Calculated properties

Co(PF3)4 adsorbed on Co/Si-terminated CoSi(100) precovered with 5.1 P per nm² (1.56 nm² cell) was studied in rev-vdW-DF2 (remark: the surface itself rearranges), where its shortest Co-P distance (adsorbate Co, surface P) equals 2.52 angstrom, its d_max(Co-P) within the adsorbate equals 2.10 angstrom and its d_max(F-P) within the adsorbate equals 1.59 angstrom.